{"compound": "Pt2S2Se4Ti", "space_group": "P3m1, #156", "system": "at 4 GPa", "method": "r2SCAN+D3(BJ)+SOC", "density of states within about 0.2 eV of the Fermi level [states/eV per atom]": 0.226}
{"compound": "La3Cd2", "space_group": "I4/mmm", "method": "MS0", "density of states within about 0.2 eV of the Fermi level [states/eV per atom]": 1.226}
{"compound": "ordered Mg0.4Hg0.6O", "space_group": "I4/mmm, #139", "method": "DFT (LDA)", "density of states within about 0.2 eV of the Fermi level [states/eV per atom]": 0.282}
{"compound": "delafossite CoO2Pd", "space_group": "R-3m, #166", "system": "shear strain of +1.2% between the [11-20] and [1-100] directions", "method": "hybrid DFT (HSE06)", "density of states within about 0.2 eV of the Fermi level [states/eV per atom]": 0.078}
{"compound": "GeRu2SiY", "space_group": "I4mm, #107", "system": "+1% biaxial strain parallel to (001)", "method": "hybrid DFT (HSE06)", "remark": "doubtful: the average over energy may be far from the value at the Fermi level itself, and can even change the other way", "density of states within about 0.2 eV of the Fermi level [states/eV per atom]": 0.353}
{"compound": "Lu2SnSe", "space_group": "R-3m", "method": "LDA (VWN)", "density of states within about 0.2 eV of the Fermi level [states/eV per atom]": 0.420, "mean Fermi velocity [10⁵ m/s]": 4.268}
{"compound": "NiS (nickel monosulfide)", "space_group": "R-3m, #166", "method": "DFT (LDA)", "density of states within about 0.2 eV of the Fermi level [states/eV per atom]": 0.652, "mean Fermi velocity [10⁵ m/s]": 4.451}
{"compound": "FeRh2Ti3", "space_group": "P4/mmm, #123", "system": "same cell size and shape as Zr3FeRh2", "method": "optB88-vdW", "density of states within about 0.2 eV of the Fermi level [states/eV per atom]": 1.147, "spin polarisation near the Fermi level [%]": 13.01, "largest spin moment on one atom [μB]": 1.600}